DFT results

r2SCAN+SOC predicts that a silicon dopant on an aluminum site (Si_Al) (site 2 of 4) in Hf3NbAl8 (Cm) (1 in 24) (remark: doubtful: it includes the strain energy of another functional's geometry) has an energy of substitution of 0.5 eV.